Calculated properties

isolated Al atom on free-standing monolayer h-BN with a tetravacancy (one N and its 3 neighbours removed) whose 6 rim sites are occupied by O | RPBE on r2SCAN+rVV10 geometries (remark: not checked against measurements) | activation energy for penetration of the sheet from the site where it lands: 0.84 eV
one Al atom on a free-standing trigonal-prismatic (1H) MoTe$_2$ monolayer lacking one Te atom in the upper face and the Te atom directly beneath it | RPBE on r2SCAN+rVV10 geometries (remark: not checked against measurements; may not be converged; a trap on the path costs more to leave; leaving the opening costs more) | activation energy for penetration of the sheet from the site where it lands: 0.31 eV
V adatom on a free-standing 1H-MoS$_2$ monolayer containing a single top-layer S vacancy | RPBE on r2SCAN+rVV10 geometries (remark: not checked against measurements) | crossing barrier from the upper face to the lower face, with the landed adatom as initial state: 3.40 eV | E$_a$ for penetration of the sheet from below, from the landing site: 1.98 eV
Al single atom on free-standing 1L 1H-MoS$_2$ with an opposite-face S divacancy at minimum separation, at 4% biaxial tensile strain | HSE06+rVV10 on r2SCAN+rVV10 geometries (remark: not checked against measurements) | activation energy for penetration of the sheet from the site where it lands: 1.04 eV
one Ir atom on free-standing graphene with a four-atom vacancy (one C plus its three nearest neighbours removed) whose 6 rim atoms each carry one H | RPBE on r2SCAN+rVV10 geometries (remark: not checked against measurements; a trap on the path costs more to leave; leaving the opening costs more) | activation energy for penetration of the sheet from the site where it lands: 1.37 eV
one Cr atom on free-standing pristine monolayer 1T-HfSe2 | HSE06+rVV10 on r2SCAN+rVV10 geometries (remark: not checked against measurements; may not be converged) | activation energy for penetration of the sheet from the site where it lands: 2.82 eV
one Sb atom on a free-standing 1H-WSe$_2$ sheet with an isolated W vacancy | r2SCAN+rVV10 (remark: not checked against measurements; a trap on the path costs more to leave; from below, a trap on the path costs more to leave; assumes that the spin changes freely; leaving the opening costs more) | crossing barrier from the upper face to the lower face, with the landed adatom as initial state: 1.21 eV | E$_a$ for penetration of the sheet from below, from the landing site: 1.21 eV
one Ni atom on a free-standing trigonal-prismatic (1H) WS$_2$ monolayer lacking one S atom in the upper face and the S atom directly beneath it | r2SCAN+rVV10 (remark: not checked against measurements) | activation energy for penetration of the sheet from the site where it lands: 2.70 eV